| Formula | Space group | Theory | Remark | Result | observed |
|---|---|---|---|---|---|
| monolayer PdS2 on Ti(0001) | - | r2SCAN+rVV10 | the sheet didn't stay whole | ideal work of separation (unrelaxed) 7.40 J/m²; vertical distance between the monolayer and the surface 1.45 Å; WF of the contact 4.61 eV; vacuum level shift on adding the 2D layer 0.785 eV | - |
| Mo5Ge3(100)/TaAs(001) junction | - | r2SCAN+rVV10 | - | closest atomic contact across the interface 2.63 Å; contact potential difference -0.283 eV | - |
| Pm-3n Mo3Si(110) on Pa-3 CuS2(110) | - | r2SCAN+rVV10 | - | work of separation W_sep 4.14 J/m²; closest atomic contact across the interface 2.29 Å; contact potential difference -1.34 eV | - |
| LaB6(111)/Ba2CaWO6(101) junction | - | r2SCAN+rVV10 | - | closest atomic contact across the interface 2.49 Å; interfacial dipole energy 3.29 eV | - |
| Sm2O2Se(01-11)/SnO2(100) junction | - | r2SCAN+rVV10 | - | work of separation W_sep 0.964 J/m²; closest atomic contact across the interface 2.05 Å; interfacial dipole energy -1.36 eV | - |
| Ti5Te8(20-1) surface | C2/m, no. 12 | r2SCAN | - | surface energy γ 0.40 J/m² | - |
| BaS3(100)/hexagonal MoTe2(0001) | - | r2SCAN+rVV10 with HSE06 band edges | - | VBM of BaS3 relative to MoTe2 -0.678 eV; CBM of BaS3 relative to MoTe2 0.565 eV | - |
| In(101)/baddeleyite-structured HfO2(111) stack | - | r2SCAN+rVV10 with HSE06 band edges | - | electron injection barrier 1.42 eV | - |
| Ni3P(110)/VN(100) junction | - | r2SCAN+rVV10 | - | work of separation W_sep 1.69 J/m²; closest atomic contact across the interface 1.93 Å; contact potential difference 1.16 eV | - |
| HoRh(110) on an AlP(110) substrate | - | r2SCAN+rVV10 with HSE06 band edges | this method failed a lab check: a barrier's change between two metals on one substrate; 4f levels left out | electron injection barrier 0.442 eV; hole injection barrier 1.82 eV | - |
| LaGa2Al2(110) surface | I4/mmm, no. 139 | r2SCAN | - | surface energy γ 0.87 J/m² | - |
| Pt(100) on a Sr2ZnN2(001) substrate | - | r2SCAN+rVV10 with HSE06 band edges | this method failed a lab check: a barrier's change between two metals on one substrate | electron injection barrier 0.712 eV; hole injection barrier 0.909 eV | - |
| P-6m2 GaSe(0001) on P21/m PbTi3O7(001) | - | r2SCAN+rVV10 with HSE06 band edges | - | VBM of GaSe relative to PbTi3O7 1.07 eV; CBM of GaSe relative to PbTi3O7 -0.440 eV | - |
| ZnS(110)–In interface | - | r2SCAN with HSE06 band edges | this method failed a lab check: a barrier's change between two contacts on one III–V crystal; this method failed a lab check: a barrier's change between two nitrides or other such compounds on Si or Ge | electron injection barrier 1.28 eV; hole injection barrier 2.08 eV | In on ZnS: Schottky barrier for electrons 1.5 eV (298 K, vacuum-cleaved surface, photoresponse) |
| Cu2BeGeSe4 | I-4, no. 82 | r2SCAN+rVV10 | - | density ρ 5.44 g cm⁻³; energy relative to competing phases 7 meV per atom; atomisation energy per atom 3.82 eV per atom | - |
| AlGa3N4(010) [wurtzite (11-20)]/CuGaSe2(103) junction | - | r2SCAN+rVV10 | - | work of separation W_sep 0.774 J/m²; closest atomic contact across the interface 1.94 Å; interfacial dipole energy -0.765 eV | - |
| Au(100) on an AlGa3N4(010) [wurtzite (11-20)] substrate | - | r2SCAN+rVV10 with HSE06 band edges | this method failed a lab check: a barrier's change between two metals on one substrate | electron injection barrier 1.82 eV; hole injection barrier 1.92 eV | - |
| SrTiO3(110)/MgSiN2(100) | - | r2SCAN+rVV10 with HSE06 band edges | - | VBM of SrTiO3 relative to MgSiN2 -1.40 eV; CBM of SrTiO3 relative to MgSiN2 -3.65 eV | - |
| AuTl2 | I4/mcm, no. 140 | r2SCAN | - | formation enthalpy -0.04 eV per atom | - |
| CsAuCl3(001)/WO3(001) junction | - | r2SCAN+rVV10 | - | work of separation W_sep 0.173 J/m²; closest atomic contact across the interface 3.11 Å; interfacial dipole energy -1.35 eV | - |
| VS2/single-layer WSi2N4 junction | - | r2SCAN+rVV10 with HSE06 band edges | this method failed a lab check: a barrier's change between two contacts, against spectra | electron injection barrier 2.34 eV; hole injection barrier 0.355 eV | - |
| Al3Lu on amorphous ZrO2 | - | r2SCAN | a learned potential made the glass | metal work function after separation from the dielectric 3.64 eV; work of separation W_sep without relaxation 2.30 J/m² | - |
| Rb2ZnCl4(011)/Si2CN4(100) junction, lattice match 2 | - | r2SCAN+rVV10 | - | work of separation W_sep 0.719 J/m²; closest atomic contact across the interface 1.91 Å; interfacial dipole energy -1.66 eV | - |
| P63/mmc La(0001) on Imma Zn2SnO4(001) [spinel (100)] | - | r2SCAN+rVV10 with HSE06 band edges | this method failed a lab check: a barrier's change between two metals on one substrate | electron injection barrier -0.197 eV; hole injection barrier 3.01 eV | - |